Task: estimate the optB88-vdW result for Cr2 Mo1 N4 W1 (P3m1, no. 156).
Answer: density of states N(E) averaged over approximately EF ± 0.4 eV 0.641 states/eV per atom

Q: What does r2SCAN give for a Sn atom occupying a Fe lattice site (next to 8 Fe) in Fe11 Si5 (Pm-3m, no. 221) (9.09% Sn)?
A: The density of states N(E) averaged over approximately EF ± 0.4 eV is 0.512 states/eV per atom, the spin polarization near the Fermi level is 36.79 %, the total magnetic moment per cell is 8.304 Bohr magnetons and the maximum local spin moment is 2.970 Bohr magnetons.

Q: What does LDA give for a Bi atom occupying a Se lattice site in ordered GeS0.5Se0.5 (P3m1, no. 156) (1 in 9)?
A: The density of states N(E) averaged over approximately EF ± 0.4 eV is 0.146 states/eV per atom.

Q: What does HSE06 give for W substituting for Sc (12-fold site) in Sc4PdIn3 (P4/mmm) (12.5% W)?
A: The density of states N(E) averaged over approximately EF ± 0.4 eV is 0.535 states/eV per atom.

Task: estimate the r2SCAN+SOC result for Sb substituting for Ge in WGe2 (I4/mmm) (1 in 18).
Answer: density of states N(E) averaged over approximately EF ± 0.4 eV 0.235 states/eV per atom

Task: estimate the HISS result for Pb substituting for Mn in MnCo2Al (Fm-3m) (25% Pb).
Answer: density of states N(E) averaged over approximately EF ± 0.4 eV 0.337 states/eV per atom, spin polarization near the Fermi level -42.43 %, total magnetic moment per cell 26.92 Bohr magnetons and maximum local spin moment 4.244 Bohr magnetons

Task: estimate the HSE06+D3(BJ) result for the neutral Ti vacancy in Pt1 Te4 Ti1 (P-3m1, no. 164) (24-atom cell).
Answer: density of states N(E) averaged over approximately EF ± 0.4 eV 0.322 states/eV per atom

Task: estimate the r2SCAN result for the neutral La vacancy in La1 Pd6 Sc1 (P4/mmm, no. 123) (32-atom cell).
Answer: density of states N(E) averaged over approximately EF ± 0.4 eV 0.597 states/eV per atom

Q: What does r2SCAN give for Pd14 Sn1 Zr1 (P4/mmm, no. 123)?
A: The density of states N(E) averaged over approximately EF ± 0.4 eV is 0.919 states/eV per atom.

Q: What does M06-SX give for Mg substituting for Hf in rock-salt HfN (Fm-3m) (1 in 27)?
A: The density of states N(E) averaged over approximately EF ± 0.4 eV is 0.192 states/eV per atom.

Q: What does HSE12s give for La1 N1 O2 Sc2 (P-3m1, no. 164)?
A: The density of states N(E) averaged over approximately EF ± 0.4 eV is 0.171 states/eV per atom.

Task: estimate the vdW-DF2 result for the neutral Si vacancy (next to 5 Ni, 2 Ru and 6 Si) in Ni3 Ru1 Si4 (R3, no. 146) (32-atom cell).
Answer: density of states N(E) averaged over approximately EF ± 0.4 eV 0.305 states/eV per atom